compound; space group; system; theory; result
WMg4Te3O16; C2; -2% (001) biaxial strain; HSE06; "longest distance from Te to its first shell of neighbours 2.003 Å; strain normal to the (001) plane 1.147 %"
Sr4SeTe3; Cmmm; -; HSE06; longest distance from Te to its first shell of neighbours 3.367 Å